First-principles data

non-crystalline In–Ga–Zn oxide with [In]:[Ga]:[Zn] = 1:3:6, H atom (of a hydroxyl; nearest O at 0.997 and 1.64 Å; its O has Zn at 2.01 Å (which has 4 O), Zn at 2.01 Å (4 O), Ga at 2.03 Å (5 O)) at interstitial H (charge +1; as a hydroxyl; nearest metals Zn at 2.3 Å, Zn at 2.4 Å, Ga at 2.5 Å, Zn at 2.6 Å and Ga at 2.7 Å) / DFT-r2SCAN (remark: such values missed their lab check, which had only other elements; a learned potential made the glass) / nuclear quadrupole coupling constant C_Q of ²H 0.197 MHz / electric-field-gradient (EFG) asymmetry η 0.05
HfSiO4 glass, reaction Si-O + NH3 → Si-NH2 + H-O of one molecule with one Si-O bond, at a representative 1.59 Å Si–O bond, attacked Si coordinated by 4 O, leaving O by 1 Si and 1 Hf, Si–O–Hf angle 157° / r²SCAN+rVV10 (remark: this method missed its lab check on reaction energies; a learned potential made the glass; other bonds change too; the search is unsure in glasses with a metal; the attacked bond doesn't fully break) / ΔrE relative to the infinitely separated molecule and glass, negative if exoergic 0.40 eV
Al2SiO5 glass, reaction Al-O + H2 → Al-H + H-O of one molecule with one Al-O bond, average of 3 typical bonds / rev-vdW-DF2 on r²SCAN+rVV10 geometries (remark: barely checked against measurements; a learned potential made the glass; probably about 0.2 eV too low, to judge by coupled cluster on molecules; the search is unsure in glasses with a metal; many such bonds gave no path; at some sites the attacked bond doesn't fully break; at some sites a higher saddle may lie on the way) / saddle-point energy (isolated molecule + pristine glass taken as zero) 2.62 eV
amorphous Ga-Zn oxide (Ga:Zn = 1:1), O atom (bonded to 2 Ga and 2 Zn; to 2 Ga and 1 Zn without the defect; 3.93 Å from the defect) at interstitial H (charge +1; as a hydroxyl; nearest metals Ga at 2.4 Å, Ga at 2.4 Å, Zn at 2.5 Å, Zn at 2.6 Å and Zn at 2.9 Å) / LAK on r²SCAN geometries (remark: such values missed their lab check; a learned potential made the glass) / ¹⁷O NMR quadrupolar coupling parameter C_Q 2.37 MHz
homogeneous gas reaction Pt(CH3)2(CO)2 + SiHCl → Pt(SiHClCH3)(CH3)(CO)2 (bond insertion) / ωB97X-D3(BJ) / Hirshfeld charge on Pt in the product 0.18 e / Hirshfeld charge on Si in the product 0.20 e
rutile tin(IV) oxide (P42/mnm, tetragonal), Ga(Sn)-Nb(Sn), charge +1, spin 1/2, about Cs symmetry, nucleus: Nb with 6 O at 1.86 to 2.09 Å, part of the defect, 4.81 Å from the atom with the most spin / DD-PBE0 on HSE06 geometries (remark: transition-metal guests' couplings missed their lab check) / isotropic part of the ⁹³Nb hyperfine tensor -0.31 MHz / anisotropic hyperfine constant b of ⁹³Nb (A∥ = a + 2b) 0.15 MHz
4H-carborundum (P63mc, hexagonal), B(C)-Ga(Si), 4H polytype, charge 0, on the C site with 4 Si at 1.89 Å and the Si site with 4 C at 1.89 to 1.90 Å, atom: Ga with 3 C at 1.96 Å and 1 B at 2.30 Å, part of the defect / r²SCAN ΔSCF (remark: such values missed their lab check, which had only other elements) / Ga 2p binding energy minus that of gallium substituting for silicon in charge state -1 1.04 eV / Ga 2p initial-state CLS vs. Ga_Si (q = -1) 1.28 eV / final-state relaxation contribution to the Ga 2p BE shift (reference: Ga on the Si sublattice at charge -1) -0.24 eV
anatase titanium(IV) oxide (I41/amd, tetragonal), Ag(i) migration, path: the lowest for long-range travel, charge +1 / DFT-HSE06 (remark: not checked against measurements) / Em 0.85 eV / volume of migration, defined as +∂Em/∂p 5.3 Å³ / biaxial strain sensitivity of the activation energy for migration, (001) plane, tension positive 35 meV/% / lower limit over orientations of the slope of hopping barrier versus tensile strain, uniaxial loading along [100] -112 meV/% / max. dE_m/dε over orientations (uniaxial stress ∥ [100], tensile ε > 0) 140 meV/%
β-Si3N4(0001) with 6.0 NH2 and 6.0 NH per nm², following addition of 5.3 HCl per nm², one impact of a neutral 25 eV Ar atom, incident along the normal, on a line that passes 1.56 Å from Cl 2.5 Å above the top and 0.60 Å from H 0.7 Å above the top, slab at 0 K, depths below the host's highest atom, negative above it / r²SCAN molecular dynamics (remark: one trajectory, not a mean) / instantaneous depth of the bombarding particle 426.2 fs into the trajectory -5.20 Å
a free-standing (111) film of 6 cation layers cut from monoclinic (P21/c) ZrO2, bare, doped with 1 La for Zr and 1 interstitial H per 49 Å² cell, dopants in the outermost cation layer / r²SCAN on r²SCAN+rVV10 geometries (remark: not checked against measurements) / E_sol (from H2O and hexagonal La2O3, releasing m-ZrO2) -1.775 eV per La / E_vac offset change vs. undoped film (dopant-side face − far face) -0.97 eV
GaN in the flat-layer P6_3/mmc-type hexagonal structure (planarity imposed), with Mg on 8.33% and Si on 8.33% of cation sites, epitaxially strained to the (0001) plane of the wurtzite phase at -2% biaxial strain, single Ga40Mg4Si4N48 SQS / DFT (LDA) (remark: the same calculation in HSE06 missed its lab check) / calculated energy band gap (counting any defect levels) 2.00 eV
non-crystalline In–Ga–Zn oxide with [In]:[Ga]:[Zn] = 4:1:1, In atom (bonded to 6 O at 2.04 to 2.38 Å), defect-free, melt-quenched sample 6 / DFT-r2SCAN (remark: such values missed their lab check, which had only other elements; a learned potential made the glass) / nuclear quadrupole interaction constant C_Q(¹¹⁵In) -353 MHz / electric-field-gradient (EFG) asymmetry η 0.16
tetragonal (P42/nmc) Hf0.5Zr0.5O2, clamped to the polar phase's (101) plane at -1% biaxial strain, in its own lowest orientation, one quasi-random Hf16Zr16O64 cell / HSE06 on r²SCAN+rVV10 geometries (remark: the same calculation in r2SCAN+rVV10 missed its lab check) / energy difference from the polar Pca2_1 film, E − E_film(Pca2_1) 55.1 meV per formula unit
interstitial Sc in organosilicate glass (SiCOH) with a CH3/Si ratio of 2/3, total charge +2, EF halfway between the band edges, sample mean over cells with the metal at each cell's lowest-energy site / r²SCAN+rVV10 on r²SCAN geometries (remark: not checked against measurements; the glass is a bond-switching model) / solution energy with respect to elemental bulk Sc 0.61 eV / formation energy with μ_Sc set to the energy of an isolated Sc atom -3.59 eV
Cl diffusion along the Σ13 (510)[001] symmetric tilt grain boundary in fcc Cu / DFT-r2SCAN (remark: this method missed its lab check) / energy barrier for migration along [001] of the pair formed by Cl on a Cu site and a Cu vacancy 1.14 eV / energy barrier for migration along [1-50] of the pair formed by Cl on a Cu site and a Cu vacancy 2.44 eV / Cl interstitial/interstitialcy migration energy, [001] direction 0.53 eV / Cl interstitial/interstitialcy migration energy, [1-50] direction 1.78 eV
reaction Sc(MeCp)3* → Sc(cyclo[C(CH2)CHCHCHCH])(MeCp)2* + H* on Al/Sc-terminated Al3Sc(111) precovered with 2.5 CH3CH(CH2)CH3 per nm², simulation cell of 2.03 nm² in the surface plane / harmonic transition-state theory on rev-vdW-DF2 (remark: this method missed its lab check on clean surfaces' barriers; the surface itself rearranges; the layer rearranges into a higher form than its reference, and a lower one may exist; may be too fast, as any rise to the separated fragments isn't counted) / lg(k_fwd/s⁻¹) at 200 °C 0.7 / lg(k_fwd/s⁻¹) at 300 °C 2.8 / lg(k_fwd/s⁻¹) at 400 °C 4.3
ZrSiO4 (I41/amd), vacancy of Si next to interstitial H, charge -3, C1 but nearly Cs symmetry, local vibrational mode: the only one, mainly a stretch of O-H / DFT-r2SCAN (remark: the neighbours' giving way would lower it by roughly 1%) / anharmonic fundamental wavenumber without mode coupling 3234 cm-1 / first overtone ν02 (anharmonic) 6223 cm-1 / ν_anh(0→1) with D replacing H 2402 cm-1 / frequency ratio r = ω_H/ωD including anharmonicity 1.346 / relative anharmonic shift from the harmonic wavenumber -6.5 %
quartz (silicon(IV) oxide) (P3221, trigonal), Al(Si)-Sn(Si), charge +1, spin 1, about C1 symmetry, nucleus: Sn with 4 O at 1.87 to 2.05 Å, part of the defect, 2.05 Å from the atom with the most spin / DFT-HSE06 (remark: HSE06, which gave the structure, may spread the hole too far; the isotropic part lacks core polarization) / a_iso(¹¹⁹Sn) 82.8 MHz / anisotropic part (A∥ − a)/2 of the ¹¹⁹Sn hyperfine interaction 4.54 MHz
zinc-blende InP (F-43m), Se on P's site next to a vacancy of In, charge -1, spin 1/2, about Cs symmetry, nucleus: P with 4 In at 2.56 to 2.58 Å, 4.06 Å from the atom with the most spin, mean of 2 alike / r²SCAN on HSE06 geometries (remark: the isotropic part lacks core polarization) / A_iso(³¹P) 38.9 MHz / ³¹P anisotropic hyperfine coupling constant b (A∥ = a + 2b) 16.7 MHz
Si(111), with one OH on each top Si atom, ordered monolayer of the aminosilane C22H49NSi (O-H* + R-SiMe2(NMe2) → O-SiMe2R* + HNMe2, R = octadecyl), 2-molecule cell, 2.23 molecules/nm² / BEEF-vdW on rev-vdW-DF2 geometries (remark: this kind of calculation missed its lab check; such changes were mostly too negative) / ΔWF upon coating (vacuum-level offset, band bending not included) -0.33 eV
diffusion of the interstitial O along the coincidence interface of Pnma NiSi(010) with two sheets of graphene, graphene strained by 2.4% and 1% to fit a 4:21 surface-cell match at 12.6° rotation / r²SCAN+rVV10 (remark: the same calculation in r2SCAN missed its lab check; an idealized interface; some host atoms leave their sites in the lowest form) / segregation energy of the defect from the NiSi lattice interior (negative = trapped at the boundary) -3.52 eV
the gas-phase dissociation TeH(NHtBu)⁺ → Te(NHtBu)⁺ + H / ωB97M-V//ωB97X-D3(BJ) (remark: not checked against measurements; a ground state's spin is unsure; spin-contaminated; the ion is at best metastable) / reaction energy for dissociation at 0 K 2.52 eV
Ta (P42/mnm), B trapped at a vacancy, the lowest of the inequivalent Ta sites, vacancies in equilibrium, under 1 bar each of B2H6 and H2, if no compound forms / DFT-r2SCAN (remark: not checked against measurements; beyond the dilute limit, so only a formal value) / base-10 logarithm of the solid solubility of boron at 400 °C in atoms per matrix atom -0.7 / base-10 logarithm of the solid solubility of boron at 800 °C in atoms per matrix atom 1.9
non-crystalline In–Ga–Zn oxide with [In]:[Ga]:[Zn] = 2:1:1, In atom (bonded to 6 O; 3.07 Å from the defect) at interstitial H (charge -1; as H on metal; nearest metals Ga at 1.6 Å, In at 2.6 Å, Ga at 2.7 Å, Zn at 2.7 Å and Ga at 2.8 Å) / DFT-r2SCAN (remark: such values missed their lab check, which had only other elements; a learned potential made the glass; usually not the lowest form at this charge) / nuclear quadrupole interaction constant C_Q(¹¹⁵In) 96 MHz / electric-field-gradient (EFG) asymmetry η 0.86